DFT results

Sr3MoO6 in R-3, La substituting for Sr, 1 in 12 by mBEEF (remark: doubtful: it includes the strain energy of another functional's geometry) => substitution energy E_sub -1.2 eV
Sn2Hf3S2Se8 in P-3m1, Ga_Sn center, 1 in 6 by HSE06+D3(BJ) (remark: doubtful: it includes the strain energy of another functional's geometry) => substitution energy E_sub 0.8 eV
beta-NaFeO2-type magnesium silicon nitride, Ge_N center (site 2 of 2), 1 in 16 by SevenNet-l3i5 (machine-learned potential) => substitution energy E_sub 6.7 eV
Nb3MnS6 in P6322, Cu substituting for Mn, 1 in 4 by r2SCAN+rVV10 (remark: doubtful: it includes the strain energy of another functional's geometry) => substitution energy E_sub 1.8 eV